First-principles data

According to HISS, the In_Hf–H_i complex in m-hafnium oxide (net spin 1 μB at charge -1 and 0 μB at charge -2, in a metastable form at charge -1) (remark: one charge is never the lowest (negative U); the pair isn't bound at some charges; such barriers missed their lab check, and real ones can be far lower) has a ΔEb for electron capture, q = -1 (classical, from potential energy curves along the configuration coordinate) of 0.09 eV and a ΔEb for e⁻ capture (Marcus), initial charge state -1 of 0.12 eV.